Computed values

According to r2SCAN, orthorhombic La2Au3Sb (#25) has an absorption cross section per unit volume of a small sphere in water from 400 to 700 nm of 17 μm²/μm³ and an absorption cross section per unit volume of a small sphere in water from 700 to 1350 nm of 8.1 μm²/μm³.
According to r2SCAN, La2Zn4Ga3Sn (P-4m2) has an absorption cross section per unit volume of a small sphere in water from 400 to 700 nm of 12 μm²/μm³ and an absorption cross section per unit volume of a small sphere in water from 700 to 1350 nm of 4.9 μm²/μm³.
At the r2SCAN level, orthorhombic CoNi2B (#63) shows an absorption cross section per unit volume of a small sphere in water from 400 to 700 nm of 18 μm²/μm³ and an absorption cross section per unit volume of a small sphere in water from 700 to 1350 nm of 4.3 μm²/μm³.
According to r2SCAN, orthorhombic Y3Mg2Rh3Zn (#38) has an absorption cross section per unit volume of a small sphere in water from 400 to 700 nm of 16 μm²/μm³ and an absorption cross section per unit volume of a small sphere in water from 700 to 1350 nm of 4.7 μm²/μm³.
According to r2SCAN, cubic YMgCuAg (#216) has an absorption cross section per unit volume of a small sphere in water from 400 to 700 nm of 32 μm²/μm³ and an absorption cross section per unit volume of a small sphere in water from 700 to 1350 nm of 4.5 μm²/μm³.
At the r2SCAN level, Mg2Ag2Zn3 (C2/m) shows an absorption cross section per unit volume of a small sphere in water from 400 to 700 nm of 13 μm²/μm³ and an absorption cross section per unit volume of a small sphere in water from 700 to 1350 nm of 2.5 μm²/μm³.
At the r2SCAN level, B2 LuIr (Pm-3m) shows an absorption cross section per unit volume of a small sphere in water from 400 to 700 nm of 29 μm²/μm³ and an absorption cross section per unit volume of a small sphere in water from 700 to 1350 nm of 3.7 μm²/μm³.
At the r2SCAN level, W2CoPt (I4/mmm) shows an absorption cross section per unit volume of a small sphere in water from 400 to 700 nm of 10 μm²/μm³ and an absorption cross section per unit volume of a small sphere in water from 700 to 1350 nm of 3.4 μm²/μm³.
At the r2SCAN level, cubic MnCoRuGa (#216) shows an absorption cross section per unit volume of a small sphere in water from 400 to 700 nm of 9.2 μm²/μm³ and an absorption cross section per unit volume of a small sphere in water from 700 to 1350 nm of 4.2 μm²/μm³.
According to r2SCAN, CaZn6Al (P4/mmm) has an absorption cross section per unit volume of a small sphere in water from 400 to 700 nm of 14 μm²/μm³ and an absorption cross section per unit volume of a small sphere in water from 700 to 1350 nm of 2.7 μm²/μm³.
At the r²SCAN+rVV10 level, tetragonal Y4ZrSb5 (#139) shows an absorption cross section per unit volume of a small sphere in water from 400 to 700 nm of 13 μm²/μm³ and an absorption cross section per unit volume of a small sphere in water from 700 to 1350 nm of 6.3 μm²/μm³.
At the r2SCAN level, trigonal Fe5Sn (#164) shows an absorption cross section per unit volume of a small sphere in water from 400 to 700 nm of 17 μm²/μm³ and an absorption cross section per unit volume of a small sphere in water from 700 to 1350 nm of 5.4 μm²/μm³.